{"compound": "cubic potassium zinc fluoride", "system": "ε_biax = +2.4% in the (110) plane, all other strains zero", "method": "DFT (r2SCAN)", "remark": "doubtful", "hole effective mass mh* harmonically averaged over directions [m_e]": 1.199}
{"compound": "BaLa2MgS5", "space_group": "I4/mcm", "system": "+1% uniaxial strain along [110]", "method": "DFT (r2SCAN)", "hole effective mass mh* harmonically averaged over directions [m_e]": 0.756, "strain energy per atom [meV per atom]": 0.636, "uniaxial stress (tension positive) [GPa]": 0.872}
{"compound": "BeMnS2", "space_group": "I-42d", "system": "P = 4.5 GPa", "method": "LAK", "hole effective mass mh* harmonically averaged over directions [m_e]": 1.996, "maximum site-projected spin moment [μ_B]": 4.305, "median optical transition energy [eV]": 7.492}
{"compound": "InAl2BN4", "space_group": "Cm", "method": "LAK", "hole effective mass mh* harmonically averaged over directions [m_e]": 0.876}
{"compound": "silicon tetrafluoride", "space_group": "C2/c", "method": "mBEEF", "remark": "doubtful", "hole effective mass mh* harmonically averaged over directions [m_e]": 7.507}
{"compound": "KAlSe2", "space_group": "I4/mcm", "method": "revTPSS", "remark": "doubtful", "hole effective mass mh* harmonically averaged over directions [m_e]": 0.802}
{"compound": "Li2TiBr6", "space_group": "P-31m", "method": "TASK", "hole effective mass mh* harmonically averaged over directions [m_e]": 1.060}
{"compound": "Sr2Ca2AsBiO", "space_group": "I4mm", "method": "DFT-PBEsol", "remark": "doubtful", "hole effective mass mh* harmonically averaged over directions [m_e]": 0.257}
{"compound": "Sr2CN2H2", "space_group": "P-3m1", "method": "optB86b-vdW", "hole effective mass mh* harmonically averaged over directions [m_e]": 1.352}
{"compound": "calcium titanate", "space_group": "Amm2", "method": "DFT (r2SCAN)", "hole effective mass mh* harmonically averaged over directions [m_e]": 1.258}
{"compound": "InSc3O6", "space_group": "Cm", "method": "TPSS", "hole effective mass mh* harmonically averaged over directions [m_e]": 2.685}
{"compound": "GeZr3SnO10", "space_group": "R3m", "system": "on the lattice of HfZr3SnO10", "method": "DFT (r2SCAN)", "hole effective mass mh* harmonically averaged over directions [m_e]": 2.228}
{"compound": "chalcopyrite copper aluminum diselenide", "space_group": "I-42d", "system": "-1.5% (100) biaxial strain", "method": "GLLB-SC", "hole effective mass mh* harmonically averaged over directions [m_e]": 0.480}
{"compound": "C20H16Br2", "space_group": "P-1", "system": "ε_biax = +1.5% in the (001) plane, all other strains zero", "method": "HSE06+D3", "remark": "doubtful", "hole effective mass mh* harmonically averaged over directions [m_e]": 6.501}
{"compound": "beta-lithium nitride", "system": "[11-20]–[1-100] shear strain: +1.5%", "method": "DFT-PBEsol", "hole effective mass mh* harmonically averaged over directions [m_e]": 1.137, "strain energy per atom [meV per atom]": 0.247, "tangential stress [GPa]": 0.612}
{"compound": "Sn2MgO3", "space_group": "Pmn21", "method": "BLYP", "hole effective mass mh* harmonically averaged over directions [m_e]": 0.592}